Computed values

The (001) face of tetragonal Ti₂Rh₃ in I4/mmm, No. 139 (7.5 Å slab) was studied in LDA (remark: doubtful: it includes the strain energy of another functional's geometry), where its surface energy equals 2.05 J/m^2. Neutral antisite Zr on the Hf sublattice in tetragonal Hf₂ZrPd₉ in P4/mmm, No. 123 (24-atom cell, chemical potentials of the pure elements) was studied in optB88-vdW (remark: doubtful: it includes the strain energy of another functional's geometry), where its energy of formation equals 0.28 eV. I replacing Se (6-fold site) in triclinic Sb₂SeTe₂ in P1̄, No. 2 (1 out of 6) was studied in rev-vdW-DF2 (remark: doubtful: it includes the strain energy of another functional's geometry), where its substitutional energy equals 0.22 eV. Within mBEEF, In4Al2PAs5 in P3m1 is found to have a calculated largest eigenvalue gap in the neighborhood of the Fermi level of 0.783 eV and a calculated energy separation between the highest filled and lowest empty states of 0.783 eV. Neutral antisite Hf on the Zr sublattice (next to 2 C and 4 N) in triclinic Hf₃Zr₃CN₃ in P1, No. 1 (30-atom cell, chemical potentials of the pure elements) was studied in r2SCAN, where its energy of formation equals 0.10 eV. monoclinic PbCd₃S₄ in Cm, No. 8 was studied in PBEsol, where its compression modulus equals 38 GPa. Within rVV10, neutral antisite Te on the S sublattice (site 5 of 5) in monoclinic Mo₄S₅Te₃ in Pm, No. 6 (24-atom host supercell) is found to have a calculated largest eigenvalue gap in the neighborhood of the Fermi level of 0.627 eV and a calculated energy separation between the highest filled and lowest empty states of 0.627 eV. cubic BaPdSn in P2₁3, No. 198 was studied in HSE06 (remark: doubtful: it includes the strain energy of another functional's geometry), where its formation energy from the elements equals -0.85 eV/atom.